DFT results

Within r2SCAN+rVV10, the reaction N-H* + HfCl4 → N-HfCl3* + HCl at a full inhibitor layer of methanesulfonic acid (bound by MeSO3H + NH2* → CH3SO3* + NH3; 3.4 per nm²) on amorphous Si$_{3}$N$_{4}$ with surface densities of 4.3 NH$_{2}$ and 4.3 NH per nm² (1.16 nm² of surface per supercell) (remark: one patch of a glass that a learned potential made; the slab has a lower form) is found to have a reacting Hf-N distance at the transition state of 2.13 Å, a shorter of the two N-H distances involved in the reaction at the transition state of 1.38 Å, a TS N···H distance, longer reacting contact of 5.80 Å, a reacting Hf-Cl distance at the transition state of 3.06 Å and a reacting H-Cl distance at the transition state of 1.52 Å.
Within RPBE//rev-vdW-DF2, the reaction CHCCHCCHCHO* + O* → CHCCHCCHCO* + OH* on Ru(0001) is found to have a transition-state energy relative to the separately adsorbed reactants of 1.51 eV.